We ran DFT-HSE06 on Cu on Ga's site next to N on As's site in zinc-blende GaAs (space group F-43m) (in its lowest form at each charge) and found that its relaxation volume for q = -1, EF at the VBM is -33.9 Å^3, its trace of the relaxation volume tensor for q = -1, EF at the CBM is -52.8 Å^3, its lowest (most negative or least positive) strain derivative of the formation energy among defect orientations, (001) biaxial tension, charge state -1, Fermi level at the valence band maximum is 161 meV/%, its largest (most positive) strain derivative of the formation energy among defect orientations, (001) biaxial tension, charge state -1, Fermi level at the valence band maximum is 204 meV/%, its strain derivative of the defect formation energy for uniaxial stress along [110] (tensile strain positive), charge state -1, EF at the VBM, minimum over defect orientations is 61 meV/% and its max ∂E_form/∂ε for [110] uniaxial stress, tension positive, maximum taken over orientations, charge state q = -1, εF = VBM is 139 meV/%.
We ran DFT-HSE06 on the oxygen-silicon pair (OP–SiIn) in zincblende InP (lowest-energy structure taken separately for each charge) and found that its relaxation volume for q = +2, EF at the VBM is -11.1 Å^3, its trace of the relaxation volume tensor for q = +2, EF at the CBM is 17.3 Å^3, its lowest (most negative or least positive) strain derivative of the formation energy among defect orientations, (001) biaxial tension, charge state +2, Fermi level at the valence band maximum is 11 meV/%, its largest (most positive) strain derivative of the formation energy among defect orientations, (001) biaxial tension, charge state +2, Fermi level at the valence band maximum is 111 meV/%, its strain derivative of the defect formation energy for uniaxial stress along [110] (tensile strain positive), charge state +2, EF at the VBM, minimum over defect orientations is -13 meV/% and its max ∂E_form/∂ε for [110] uniaxial stress, tension positive, maximum taken over orientations, charge state q = +2, εF = VBM is 92 meV/%.
We ran DFT-r2SCAN on the indium-sulfur pair (InSi–SSi) in Si-I (lowest-energy structure taken separately for each charge) and found that its defect relaxation volume for q = 0 is 10.0 Å^3, its rate of change of formation energy with (001) in-plane biaxial tensile strain at charge 0 is -76 meV/%, its strain derivative of the defect formation energy for uniaxial stress along [110] (tensile strain positive), charge state 0, minimum over defect orientations is -54 meV/% and its rate of change of the formation energy with uniaxial-stress tensile strain along [110], q = 0, highest value over orientations is -18 meV/%.
When C on O's site next to Sn on Ga's site in β-Ga2O3 (space group C2/m) (in its lowest form at each charge) is calculated with DD-r2SCAN (remark: not checked against measurements), the relaxation volume for q = +1, EF at the VBM is 11.1 Å^3, the trace of the relaxation volume tensor for q = +1, EF at the CBM is 18.3 Å^3, the formation energy shift per percent of tensile biaxial (001) strain, q = +1, at EF = EV is -359 meV/% and the rate of change of formation energy with axial tensile strain, stress applied along [100] only, charge +1, electron chemical potential at the valence band maximum is -140 meV/%.
We ran DFT-r2SCAN on boron in an interstitial position (Bᵢ) in cubic Al₂Pt (space group Fm-3m) (ground-state site, B displaces host Pt from its site, 8-fold Al coordination, ejected Pt off the lattice) (remark: rough, from a coarse k-mesh) and found that its trace of the relaxation volume tensor is -5.4 Å^3.
When the boron-magnesium pair (BSi–MgSi) in β-Si₃N₄ (lowest-energy structure taken separately for each charge) is calculated with DD-r2SCAN (remark: the pair may not be bound; not checked against measurements), the relaxation volume for q = -3, EF at the VBM is 4.0 Å^3, the trace of the relaxation volume tensor for q = -3, EF at the CBM is -2.8 Å^3, the formation energy shift per percent of tensile biaxial (001) strain, q = -3, at EF = EV is -64 meV/%, the strain derivative of the defect formation energy for uniaxial stress along [100] (tensile strain positive), charge state -3, EF at the VBM, minimum over defect orientations is -72 meV/% and the max ∂E_form/∂ε for [100] uniaxial stress, tension positive, maximum taken over orientations, charge state q = -3, εF = VBM is 21 meV/%.
When the carbon-yttrium pair (CN–YAl) in wurtzite AlN (lowest-energy structure taken separately for each charge) is calculated with DFT-r2SCAN (remark: the pair may not be bound; not checked against measurements), the relaxation volume for q = -1, EF at the VBM is 16.3 Å^3, the trace of the relaxation volume tensor for q = -1, EF at the CBM is 9.5 Å^3, the formation energy shift per percent of tensile biaxial (001) strain, q = -1, at EF = EV is -557 meV/% and the rate of change of formation energy with axial tensile strain, stress applied along [100] only, charge -1, electron chemical potential at the valence band maximum is -199 meV/%.
We ran DFT-r2SCAN on the germanium-germanium pair (GeZr–GeZr) in baddeleyite (ZrO₂) (lowest-energy structure taken separately for each charge) (remark: not checked against measurements) and found that its relaxation volume for q = +1, EF at the VBM is -6.0 Å^3 and its trace of the relaxation volume tensor for q = +1, EF at the CBM is -5.8 Å^3.
When the V_Ru–N complex in tetragonal RuO₂ (space group P4₂/mnm) (N-O coordination number 1, one O leaves its site to form the antisite O_Ru) is calculated with DFT-r2SCAN (remark: run without spin, though r2SCAN would give the crystal moments; rough, from a coarse k-mesh), the trace of the relaxation volume tensor is 2.1 Å^3.
We ran DFT-HSE06 on interstitial Al in BN (space group F-43m) (in the lowest form on its migration path) (remark: not checked against measurements) and found that its relaxation volume for q = +3, EF at the VBM is 15.9 Å^3 and its trace of the relaxation volume tensor for q = +3, EF at the CBM is 17.5 Å^3.
When interstitial Al in CaF2 (space group Fm-3m) (in the lowest form on its migration path) is calculated with DFT-PBEsol (remark: a rival form or path lies close; not checked against measurements), the relaxation volume for q = +1, EF at the VBM is 23.3 Å^3 and the trace of the relaxation volume tensor for q = +1, EF at the CBM is 34.2 Å^3.
When the oxygen-vacancy pair (Oᵢ–V_Al) in hexagonal Al₃Zr₄ (space group P6/mmm) is calculated with DFT-r2SCAN, the relaxation volume V_rel calculated with a supercell of 189 lattice sites is 6.6 Å^3, the separation between the defect atom and its nearest Zr neighbour is 2.01 angstrom and the distance from the O defect atom to the center of the vacant site is 2.66 angstrom.
We ran DFT-r2SCAN on the magnesium-scandium pair (MgHf–ScHf) in o-HfO₂ (space group Pca2₁) (lowest-energy structure taken separately for each charge) (remark: not checked against measurements) and found that its relaxation volume for q = -1, EF at the VBM is 2.4 Å^3, its trace of the relaxation volume tensor for q = -1, EF at the CBM is 0.6 Å^3, its formation energy shift per percent of tensile biaxial (001) strain, q = -1, at EF = EV is 49 meV/% and its rate of change of formation energy with axial tensile strain, stress applied along [100] only, charge -1, electron chemical potential at the valence band maximum is 88 meV/%.
We ran DFT-r2SCAN on off-center H on the Al site in tetragonal ZrAl₃ (space group I4/mmm) (Al site, Wyckoff position 4d, Al3Zr-type (D0_23)) (remark: another form may be the real one) and found that its relaxation volume V_rel calculated with a supercell of 200 lattice sites is -0.5 Å^3, its separation between the defect atom and its nearest Al neighbour is 1.87 angstrom, its off-centre displacement of the H defect atom from its site is 1.44 angstrom and its QTAIM charge of the H defect atom is -0.75 e.
We ran DFT-r2SCAN on the cadmium-cadmium pair (CdGa–CdGa) in hexagonal GaN (lowest-energy structure taken separately for each charge) (remark: not checked against measurements) and found that its relaxation volume for q = -1, EF at the VBM is 16.6 Å^3, its trace of the relaxation volume tensor for q = -1, EF at the CBM is 10.9 Å^3, its formation energy shift per percent of tensile biaxial (001) strain, q = -1, at EF = EV is -313 meV/%, its strain derivative of the defect formation energy for uniaxial stress along [100] (tensile strain positive), charge state -1, EF at the VBM, minimum over defect orientations is -117 meV/% and its max ∂E_form/∂ε for [100] uniaxial stress, tension positive, maximum taken over orientations, charge state q = -1, εF = VBM is -100 meV/%.
When interstitial helium (Heᵢ) diffusion in trigonal Ta₂N (space group P-31m) (at the energy maximum along the (001) in-plane migration path, 3 Ta and 1 N around He) is calculated with DFT-r2SCAN (remark: rough, from a coarse k-mesh), the trace of the relaxation volume tensor is 4.5 Å^3.